DFT results

With PBE+U, we obtain for NiMnO(AsO4) (C2/c) a calculated minimum direct energy gap of 0.93 eV.
With G0W0 with spin-orbit coupling, we obtain for Bi2Li8O10Pd (#12) a calculated E_gap of 2.7 eV.